r²SCAN ΔSCF on r²SCAN+rVV10 geometries run on Mo(110) with half a monolayer of O adsorbed at three-fold hollows in a (2×1) pattern, surface Mo atom (bonded to O and 10 Mo, and to O of the adsorbate; 1.1 Å below the adsorbate-free surface's top heavy atom) beside reacted AlMe2(OiPr) (split into C4H10AlO (on Mo and O) and CH3 (on Mo)), surface coverage 0.89 nm⁻² (remark: its lab check passed, but had no case like this; other products may be lower) finished: binding energy of the Mo 3d5/2 photoemission line (zero at the Fermi level, calibrated using one measured line) = 227.99 eV, Mo 3d5/2 core-level shift with respect to the substrate line = 0.09 eV, initial-state term of ΔEB(Mo 3d5/2) relative to the substrate line = 0.26 eV, core-hole screening contribution to the Mo 3d5/2 BE shift relative to the substrate signal = -0.17 eV